Calculated properties

ScAlN2 (P3m1), neutral N vacancy (site 7 of 8), 48-atom cell, from the pure elements by DFT-PBE -> formation energy 4.0 eV
SnGe2SeTe2 (No. 156), selenium-site phosphorus, on 1 of 4 sublattice sites by rev-vdW-DF2 -> lattice constant a 4.149 Å, lattice constant c 10.88 Å, mean distance from the doped site to its 6 nearest neighbours 2.755 Å, change in volume per atom -2.009 %
ordered HfSe0.75Te1.25 (No. 156), selenium-site phosphorus (site 3 of 3), x_P = 16.7% by PBE+D3(BJ) -> lattice constant a 3.794 Å, lattice constant c 25.48 Å, mean distance from the doped site to its 3 nearest neighbours 2.558 Å, change in volume per atom -2.006 %
ordered Hf0.25Zr0.75O2 (No. 121), neutral oxygen self-interstitial, 24-atom host supercell by HSE06@PBE -> computed widest gap near the Fermi level 6.058 eV, computed gap between filled and empty levels 6.058 eV
Ti4Ru2C3N3 (No. 6) by PET-MAD-S 1.6 (machine-learned potential) -> bulk modulus 246 GPa
PbSnSSe (11-20) surface (No. 160), 12.6 Å thick film by WC -> ionization energy 4.6 eV
AlBN2, film with its surfaces parallel to the (11-20) planes, t_film ≈ 7 Å, surface ∥ parent {110}_cubic, outermost Al → Sc by DFT-PBEsol -> ionization energy 3.1 eV
PtPd5Si3 (Amm2) by PET-OMat-S (machine-learned potential) -> volume 15 Å³ per atom